Calculated properties

Crystal	Space group	System	Theory	Remark	Result
the reaction N2O* → N2* + O* on Ir(111) precovered with 7.8 CO per nm²	-	1.03 nm² cell	rev-vdW-DF2	this method missed its lab check on clean surfaces' barriers	activation energy of the reverse reaction from the separately adsorbed products 2.05 eV; apparent activation barrier, referenced to the gas-phase reactant -0.17 eV; change in apparent activation energy relative to the clean surface, both measured from the gas phase 0.36 eV
amorphous In-Ga-Zn oxide (In:Ga:Zn = 5:1:6)	-	metal with a share of the trapped electrons at an O vacancy (charge 0)	LAK on r2SCAN geometries	such values missed their lab check; a learned potential made the glass; some sites may ionize in a larger cell; some sites include a lasting rearrangement of the glass	largest absolute ⁷¹Ga NQCC (C_Q) across 7 sites where that atom is Ga 23.1 MHz; site-to-site variation (1σ) in the magnitude of the ⁷¹Ga nuclear quadrupole coupling constant C_Q among 7 gallium sites 4.4 MHz
zinc-blende CdTe	F-43m	Cr on Cd's site, net spin 4 μB at charge 0 and 5 μB at charge -1	r²SCAN	the carrier changes its orbital on the way; from an extrapolated curve; such barriers missed their lab check, and real ones can be far lower	hole capture barrier E_b (classical, CCD, initial charge state q = -1) 1.52 eV
wurtzite GaN	P63mc	Fe on Ga's site next to Ge on Ga's site, charge 0, spin 2, about C1 symmetry, nucleus: Ga with 4 N at 1.94 to 1.95 Å, 3.22 Å from the atom with the most spin	r2SCAN on HSE06 geometries	the isotropic part lacks core polarization; in a test radical the isotropic part was over 25% off the all-electron value	⁶⁹Ga isotropic hyperfine coupling 7.66 MHz; anisotropic part (A∥ − a_iso)/2 of the ⁶⁹Ga hyperfine interaction 0.56 MHz
PO* on Rh(100)	-	-	RPBE//rev-vdW-DF2	the same calculation in rev-vdW-DF2 missed its lab check	E_form (ref. H₂O(g), PH₃(g), H₂(g)) -2.17 eV
aqueous reaction of OH⁻ and N(CH₃)₄⁺ with Si(NHSiH₃)F₂-NHSiH₃ (a model cluster for Si3N4) that breaks the Si–N bond	-	3 more waters included explicitly, 1 mol dm⁻³ etchant with its components already associated, proceeds associatively	PBE0-D3(BJ)/SMD//B3LYP-D4	this method missed its lab check	relative Gibbs energy of the pre-reactive complex (25 °C, separated reactants as zero) 20.6 kJ mol⁻¹; ΔG of the first intermediate (adduct) vs. separated reactants at 25 °C -47.4 kJ mol⁻¹; Gibbs energy ΔG of transition state 2 (transfer of hydrogen) relative to the infinitely separated reactants at 25 °C -3.8 kJ mol⁻¹; Gibbs free energy of the second intermediate (adduct) relative to the separated reactants at 25 °C -2.7 kJ mol⁻¹; free energy of the product complex with respect to the isolated reactants at 25 °C -71.3 kJ mol⁻¹
bare (0001)-oriented cobalt surface	-	ordered monolayer of the phosphonic acid C10H6F17O3P (R-PO(OH)2 → RPO3* + H2, R = 1H,1H,2H,2H-perfluorodecyl), coverage 3.17 molecules nm⁻², 1 per surface cell	r2SCAN+rVV10 on rev-vdW-DF2 geometries	not checked against measurements; uncertain by about 0.2 μB	Δμ_spin of the ferromagnetic slab (coated − uncoated) 0.9 μB per molecule
a shorted capacitor of wurtzite Al0.67Sc0.33N (0001) between Pt(111) electrodes	-	8 cation planes thick, ordered alloy with zigzag chains of the rarer cation, fcc Pt strained to fit the film, abrupt single-domain model, polarized from bottom to top, with one added H atom in the top electrode, one per 55 Å², neutral cell, planes counted from the interface that the polarization points away from	r2SCAN+rVV10	not checked against measurements	PDOS of cation plane 1 at the Fermi level 0.020 per eV per cation; PDOS of cation plane 2 at the Fermi level 0.0025 per eV per cation; PDOS of cation plane 3 at the Fermi level 0.00031 per eV per cation; PDOS of cation plane 4 at the Fermi level 8.6e-05 per eV per cation; PDOS of cation plane 5 at the Fermi level 0.00030 per eV per cation; PDOS of cation plane 6 at the Fermi level 0.00071 per eV per cation
Si2N2O	Cmc21	Sc on Si's site, net spin 2 μB at charge +1 and 1 μB at charge 0	HSE	from an extrapolated curve; such values missed their lab check	lattice relaxation energy in charge state +1, starting from the relaxed structure of charge state 0 0.79 eV; dimensionless Huang–Rhys coupling constant S for the defect relaxing in charge state +1 from its charge 0 geometry 12
surface reaction C2(ad) → 2 C(ad) on the Mo₅Si₃(110) slab terminated by Si atoms	-	-	optB88-vdW//rev-vdW-DF2	the same calculation in rev-vdW-DF2 missed its lab check	activation energy (E_a) relative to the adsorbed reactant state 1.71 eV
amorphous multicomponent oxide with In, Ga and Zn cations in a mole ratio of 3:1:1	-	O atom (neighbours Zn at 2.00 Å (which has 4 O), In at 2.10 Å (6 O), In at 2.17 Å (3 O); 2.48 Å from the defect) at an O vacancy with one H 2.7 Å away (charge -1; as H on metal; the missing O was bonded to 4 In; the metals nearest to the vacant site are In at 1.9 Å, In at 2.3 Å, In at 2.6 Å, In at 2.7 Å and In at 2.8 Å)	r²SCAN	not checked against measurements; a learned potential made the glass; it may ionize in a larger cell; metals trap two of the electrons, and in HSE06 such forms are almost never as stable as charge +1; without the cell's charged background, about 0.2 eV higher per unit of positive charge; with the core hole its sign may differ	O 1s BE shift (initial state only) vs. mean O BE of the defect-free film -0.60 eV; initial-state chemical shift of the O 1s XPS binding energy from the same atom's defect-free value -0.88 eV
CaF₂(111) facet	-	ligand transfer F* + HCl → Cl* + HF, which hands Cl to a top Ca atom (originally bonded to 7 F), A = 1.52 nm² per surface cell	r2SCAN+rVV10	-	ZPE correction to E_a (from the adsorbed state) 0.03 eV; ZPE correction to the transition-state energy (vs. separated reactants) 0.08 eV; ΔZPE of adsorption before reaction 0.04 eV; ΔZPE of reaction (separated reactants → separated products) 0.06 eV
orthorhombic (Pca2_1) Hf₀.₅Zr₀.₅O₂(001) ferroelectric capacitor with Ta-terminated TaN(111) electrodes at zero bias	-	8 cation planes thick, ordered alloy, rock-salt TaN strained to fit the film, abrupt single-domain model, polarization counted from cubic fluorite, with 1/2 O added and 1/2 H added for each outermost cation at its top interface, polarized toward the top interface, at the interface that the polarization points away from	r2SCAN+rVV10	not checked against measurements; an electrode reconstructed	density of atomic contacts across the interface between film-side Zr and electrode-side Ta 13.9 per nm²; shortest distance from a film zirconium atom to an electrode tantalum atom 3.00 angstrom; interatomic distance averaged over Zr(film)···Ta(electrode) contacts 3.48 angstrom
Hf_Zn near the a-HfO₂/a-InGaZn₄O₇ interface	-	2.1 Å from interface 1 in a-InGaZn₄O₇, coordinated by 4 O	HSE	one site in one model; shallow levels aren't counted	thermodynamically stable charge state for all Fermi levels in the gap of amorphous InGaZn₄O₇ 2 e
antipolar o-HfO₂ (Pbca) with 3.12% of cation sites occupied by Ca and 6.25% by Ta	-	relaxed lattice parameters and positions (zero stress), one Hf₂₉Ta₂CaO₆₄ SQS, no configurational averaging	GGA-PBEsol	not checked against measurements	calculated band gap E_g (counting any defect levels) 3.73 eV
anatase O₂Ti	-	Cr substituting for Ti, overall spin moment 2 μB when the defect charge is 0, 3 μB when it is -1	HSE06 + one-dimensional multiphonon theory	the carrier changes its orbital on the way; other routes probably dominate; such values missed their lab check badly, and real capture can be far faster	electron capture cross-section σ_n at room temperature via direct multiphonon emission, defect charge q = 0 before capture 2.1e-20 cm²; electron capture cross-section σ_n at 150 K via direct multiphonon emission, defect charge q = 0 before capture 2e-20 cm²; electron capture cross-section σ_n at 450 K via direct multiphonon emission, defect charge q = 0 before capture 2.6e-20 cm²; nonradiative electron capture coefficient at room temperature, direct multiphonon emission, for a center initially in charge state 0 2.6e-13 cm³/s; E_σ for electron capture near 300 K, initial charge state q = 0 0.01 eV
amorphous GaZnO_x (Ga/Zn = 1/1)	-	O atom (bonded to 2 Ga and 1 Zn at 1.87 to 1.97 Å), pristine structure from quench run 3	r²SCAN	such values missed their lab check; a learned potential made the glass	¹⁷O QCC (C_Q) 3.96 MHz; η (EFG) 0.56
short-circuited RuO₂(101)/AlN(0001)/RuO₂(101) capacitor with a wurtzite film and O-terminated electrodes	-	8 cation planes thick, rutile RuO2 strained to fit the film, single domain, polarized from bottom to top, with one N moved from the film's outermost layer into the electrode at the bottom interface, one per 50 Å², neutral cell, planes counted from the interface that the polarization points away from	r2SCAN+rVV10	not checked against measurements; an electrode reconstructed; the vacancy moved or changed its form; the defect may be spread over several sites	layer-resolved out-of-plane cation–anion polar shift (cation layer 1) 0.88 angstrom; layer-resolved out-of-plane cation–anion polar shift (cation layer 2) 0.55 angstrom; layer-resolved out-of-plane cation–anion polar shift (cation layer 3) 0.56 angstrom; layer-resolved out-of-plane cation–anion polar shift (cation layer 4) 0.56 angstrom; layer-resolved out-of-plane cation–anion polar shift (cation layer 5) 0.56 angstrom; layer-resolved out-of-plane cation–anion polar shift (cation layer 6) 0.56 angstrom
uncovered, distorted (100) face of TaN in its cubic phase	-	surface Ta atom (bonded to 5 N, and to Cl of the adsorbate; 0.6 Å below the adsorbate-free surface's top heavy atom) beside reacted SiCl2 (split into ClSi (on N and Ta) and Cl (on Ta)), θ = 0.65 nm⁻²	r2SCAN on r2SCAN+rVV10 geometries	the thin slab distorts; the surface is metastable, as it has a lower form; includes a rearrangement of the slab; other products may be lower	ground-state QTAIM charge of Ta 2.12 e; QTAIM charge of Ta in the presence of the core hole, including the hole's charge 1.61 e
SnS-type PbSnSeTe monolayer in which Sn and Se sit on the upper side and Pb and Te on the lower side	-	geometry optimization started from a polar phase	r²SCAN	not checked against measurements	cation effective charge over the full polar displacement 4.6 e
pristine β-Si₃N₄(0001)	-	F atom (in C4F5; bonded to C; F-C 1.29 Å; one of 3 alike) of reacted octafluorocyclobutane (split into C4F5 (on N and Si) and 3 × F (on Si)), θ = 0.67 nm⁻²	PBEsol ΔSCF on r2SCAN+rVV10 geometries	not checked against measurements; the surface is metastable, as it has a lower form; other products may be lower	F 1s binding energy shift relative to F bonded to C in gas-phase C₄F₈ -0.80 eV
single Sc_Ru defect on a site 2.3 Å under the stepped (101̄5) surface of Ru	-	-	rev-vdW-DF2	-	z(Sc) − z(top atoms of clean surface) -2.27 angstrom; off-center displacement of Sc 0.03 angstrom; nearest Sc–Ru separation 2.58 angstrom; partial charge on Sc from Bader analysis 1.35 e; maximum host-atom displacement 0.14 angstrom
OZn	-	Au substituting for Zn, overall spin moment 1 μB when the defect charge is +2, 0 μB when it is +1	r²SCAN	one charge would lose its carrier to a band; depends on the cell's size; such values missed their lab check	effective phonon energy at charge +2, +2/+1 configuration coordinate 14 meV; lattice relaxation energy in charge state +1, starting from the relaxed structure of charge state +2 0.31 eV; dimensionless Huang–Rhys coupling constant S for the defect relaxing in charge state +1 from its charge +2 geometry 7.6; effective phonon energy at charge +1, +2/+1 configuration coordinate 21 meV
As vacancy near the interface of Al₂O₃ on cation-terminated In₀.₅Ga₀.₅As(001)	-	4.9 Å deep in In₀.₅Ga₀.₅As, measured from interface 1 (upper cation-terminated (001) face of In₀.₅Ga₀.₅As against Al₂O₃), 2 Ga + 2 In neighbours	r²SCAN	one site in one model; shallow levels aren't counted; includes a wider rearrangement of the stack	charge state stable throughout the band gap of In₀.₅Ga₀.₅As 1 e
the aqueous cleavage of the Si-O bond of Si(CH3)(OH)2-OSiH3 (a cluster model of a low-k organosilicate) by H2O2 (keeping its O-O bond)	-	3 further explicit waters, etchant at 1 mol/L, an alternative to the lowest path found, associative path	PBE0-D3(BJ)/SMD//B3LYP-D4	this method missed its lab check	Gibbs free energy barrier at 25 °C (largest rise from the reactants or any preceding minimum) 96.4 kJ mol⁻¹
transition state of the gas-phase ligand exchange Co(Me-amd)2 + Al(CH3)3 → Co(Me-amd)(CH3) + Al(Me-amd)(CH3)2	-	quartet path, step 2 of 2; Me-amd: N,N'-dimethylacetamidinate	ωB97X-D3(BJ)	-	r_Al–N (bond formed during the reaction) 2.04 angstrom; Mayer bond order of the new Al–N bond made by the reaction 0.94
ordered Hf₀.₅Zr₀.₅O₂	Pc	defect pair of a vacant O site and a H interstitial defect, O site, 1 Hf + 2 Zr neighbours at a mean 2.11 Å, net moment 0 μB at charge +1 and 1 μB at charge 0	DD-r2SCAN	one charge is never the lowest (negative U)	(0/+) charge transition level above the VBM 5.37 eV; (0/+) charge transition level below the CBM 0.96 eV
perovskite BaTiO3 with 1 In for Ti and 1 Nb for Ti in 8 formula units	-	lowest arrangement found, stress-free, space group Cm, pseudocubic axes a ≤ b ≤ c, single domain at 0 K and fixed strain	r2SCAN+rVV10 with PBEsol's Born charges and ε∞	this method missed its lab check; the field probably drives it into or near another form; the cell is polar, so this may be a frozen ferroelectric's response	dielectric constant along b between fields of ±1 MV/cm 86.5; ΔP_b at 1 MV/cm (stiffer polarity) 4.20 μC/cm²; dielectric energy density at 1 MV/cm applied in the less easily polarised sense of the b axis 1.94 J/cm³; induced dipole moment per unit volume at 1 MV/cm along the dielectrically softer sense of b 10.94 μC/cm²; charged energy density for a b-axis field of 1 MV/cm with the dielectrically softer polarity 5.60 J/cm³
the reaction CH3CH2OH* → CH3CH2O* + H* on Mo(110) precovered with 3.6 PF3 per nm²	-	1.12 nm² cell	r2SCAN+rVV10//rev-vdW-DF2	the same calculation in rev-vdW-DF2 missed its lab check on clean surfaces' barriers; any barrier to entering the layer is left out	apparent activation barrier, referenced to the gas-phase reactant -1.03 eV
reaction Al(CH3)3* → Al(CH3)2* + CH3* on Al-terminated γ-TiAl(110) precovered with 3.7 CH3CH(CH3)O per nm²	-	lateral cell area: 1.37 nm²	harmonic transition-state theory on rev-vdW-DF2	this method missed its lab check on clean surfaces' barriers; an adsorbed state may be short-lived; it may split as it lands; the layer rearranges into a higher form than its reference, and a lower one may exist; the search may have missed a lower arrangement of the layer; the barrier may be far too high, as the top wasn't joined to the reactant; no saddle, as the path falls straight to the products	log10(k_f/s⁻¹) at 200 °C 4.0; log10(k_f/s⁻¹) at 300 °C 5.0; log10(k_f/s⁻¹) at 400 °C 5.7
wz-GaN:Mg,Zr with 8.33% Mg and 8.33% Zr as percentages of all cation sites	-	Ga₄₀Mg₄Zr₄N₄₈ SQS (one configuration), (0001) film strained biaxially by +2%, homogeneous +P to -P or reverse switching through the layered hexagonal structure	LDA	the same calculation in r2SCAN+rVV10 missed its lab check; real films switch at far lower fields	E_c (intrinsic, max. path slope, forward) 28.0 MV/cm; intrinsic coercive field from max. dE/dP along the path, backward switching 27.9 MV/cm
near-interface Si dangling bond backed by three Si, SiO₂ on Si(001), model 3	-	0.8 Å into the Si from interface 2, total charge 0, reaction: Si• + H2O → Si-OH + H	r2SCAN+rVV10	one path at one site in one model; the bonds that change differ from those named; the released atom ends up bonded, not free; an end point may not be fully relaxed; not checked against measurements	relative energy of the transition state (zero: separated neutral dangling bond and H₂O gas molecule) 0.58 eV